r2SCAN meta-GGA predicts that complex of one oxygen vacancy and 2 hydrogen atoms near the a-HfO<sub>2</sub>/a-SiO<sub>2</sub> interface (d<sub>int</sub> = 2.7 Å (in a-HfO<sub>2</sub>, from interface #1)) (remark: one site in one model; includes a wider rearrangement of the stack; a lower structure may be missing; not checked against measurements) has a passivation reaction energy (negative if exothermic) exchanging atoms with H2 molecules (Fermi level at mid-gap of amorphous HfO2) of -0.30 eV.
HISS gives a Si vacancy with added 3 H near the interface of Si2N2O on Si(001) (3.5 Å into the Si from interface 1) (remark: one site in one model; a broken-symmetry spin state; an unsure charge correction; not checked against measurements) a passivation reaction energy (negative if exothermic) exchanging atoms with H2 molecules (Fermi level at mid-gap of Si) of -4.29 eV.
r2SCAN meta-GGA predicts that a Si vacancy with added H near the interface of SiO2 on the polar faces of 4H-SiC (0.7 Å into the 4H-SiC from interface 1, the Si face, (0001), of 4H-SiC against SiO2) (remark: one site in one model; the defect moves or rebonds away from this site; includes a wider rearrangement of the stack; a broken-symmetry spin state; not checked against measurements) has a passivation reaction energy (negative if exothermic) exchanging atoms with H2 molecules (Fermi level at mid-gap of 4H-SiC) of -0.86 eV.